First-principles data

low-density amorphous structure of InGaZnO$_{4}$ at 5.24 grams per cubic centimetre, Ga atom (bonded to 4 O at 1.81 to 1.85 Å), defect-free quenched configuration #5 | r2SCAN with semicore states (remark: such values missed their lab check; a learned potential made the glass) | C_Q (e²qQ/h) of ⁷¹Ga: 13.6 MHz